DFT results

Na₅IrO₆ (space group C2/m); DFT-r2SCAN; mean Bader charge (Na): 0.87 e; mean Bader charge (Ir): 2.39 e; mean Bader charge (O): -1.12 e
Na2Ni(CN)4·3H2O (space group P-1); r²SCAN+rVV10; mean Bader charge (Na): 0.89 e; mean Bader charge (Ni): 0.77 e; mean Bader charge (C): 0.86 e; mean Bader charge (O): -1.24 e; mean Bader charge (N): -1.48 e; mean Bader charge (H): 0.61 e
Rh2CdGa (space group P4/mmm); DFT-r2SCAN; mean Bader charge (Rh): -0.53 e; mean Bader charge (Cd): 0.38 e; mean Bader charge (Ga): 0.67 e
FrV(PO₄)₂ (space group C2/m); r²SCAN+U; mean Bader charge (Fr): 0.94 e; mean Bader charge (V): 2.50 e; mean Bader charge (P): 3.88 e; mean Bader charge (O): -1.40 e
K2B10O14(OH)4·H2O (space group P-1); DFT-r2SCAN; mean Bader charge (K): 0.91 e; mean Bader charge (H): 0.65 e; mean Bader charge (B): 2.43 e; mean Bader charge (O): -1.58 e
CsRb₂TlBr₄ (space group P2/m); r²SCAN+rVV10; mean Bader charge (Cs): 0.82 e; mean Bader charge (Rb): 0.84 e; mean Bader charge (Tl): 0.68 e; mean Bader charge (Br): -0.80 e
K3Tl3CdI8 (space group R-3m); r²SCAN+rVV10; mean Bader charge (K): 0.83 e; mean Bader charge (Tl): 0.60 e; mean Bader charge (Cd): 0.93 e; mean Bader charge (I): -0.65 e
SrMgSi (space group P63/mmc); DFT-r2SCAN; mean Bader charge (Sr): 1.35 e; mean Bader charge (Mg): 1.39 e; mean Bader charge (Si): -2.74 e
V₄CuGaC₂ (space group P6̄m2); DFT-r2SCAN; mean Bader charge (V): 1.23 e; mean Bader charge (Cu): -0.68 e; mean Bader charge (Ga): -0.64 e; mean Bader charge (C): -1.79 e
Ca₂Pd₄GeAs₃ (space group P4̄m2); DFT-r2SCAN; mean Bader charge (Ca): 1.45 e; mean Bader charge (Pd): -0.48 e; mean Bader charge (Ge): 0.14 e; mean Bader charge (As): -0.38 e
UNi₂Al₃ (space group P6/mmm); DFT-r2SCAN; mean Bader charge (U): 1.37 e; mean Bader charge (Ni): -2.14 e; mean Bader charge (Al): 0.97 e
calcium sulfite (space group P2₁/c); DFT-r2SCAN; mean Bader charge (Ca): 1.66 e; mean Bader charge (S): 2.61 e; mean Bader charge (O): -1.42 e
Ca₂Ag₄ZnGa₃ (space group P4̄m2); DFT-r2SCAN; mean Bader charge (Ca): 1.43 e; mean Bader charge (Ag): -0.66 e; mean Bader charge (Zn): 0.08 e; mean Bader charge (Ga): -0.10 e
Rh₂PtSn₂ (space group Cmc2₁); DFT-r2SCAN; mean Bader charge (Rh): -0.47 e; mean Bader charge (Pt): -0.78 e; mean Bader charge (Sn): 0.86 e
ScCo₂P₂ (space group I4/mmm); DFT-r2SCAN; mean Bader charge (Sc): 1.63 e; mean Bader charge (Co): -0.05 e; mean Bader charge (P): -0.77 e
Ti₂TaZnC (space group P4/mmm); DFT-r2SCAN; mean Bader charge (Ti): 1.32 e; mean Bader charge (Ta): 0.83 e; mean Bader charge (Zn): -1.13 e; mean Bader charge (C): -2.35 e